Computed values

When the reaction O-H* + SiH3Cl → O-SiH3* + HCl on methylated amorphous SiO2 with 2.8 Si-CH3/nm² and 1.4 OH/nm² (model of SiOCH) (simulation cell cross-section 1.45 nm²) is calculated with rev-vdW-DF2//r2SCAN+rVV10 (remark: r2SCAN+rVV10 missed its lab check on barriers; one patch of a glass that a learned potential made; the slab may have a lower form), the activation energy from the adsorbed state is 1.06 eV and the ΔE‡ relative to the separated reactants is 0.64 eV.
We ran LAK on r2SCAN geometries on an O atom (bonded to 2 Ga and 1 Zn; 2.79 Å from the defect) at an O vacancy holding one H (charge -1; as H on metal; the missing O was bonded to 2 Ga and 2 Zn; nearest metals Ga at 1.3 Å, Zn at 1.8 Å, Zn at 2.1 Å, Zn at 3.2 Å and Zn at 3.4 Å) in amorphous gallium zinc oxide with an atomic Ga:Zn ratio of 1:1 (remark: such values missed their lab check; a learned potential made the glass; metals trap two of the electrons, and in HSE06 such forms are almost never as stable as charge +1; the sign means little, as η is near 1) and found that its oxygen-17 quadrupolar coupling C_Q is 4.46 MHz.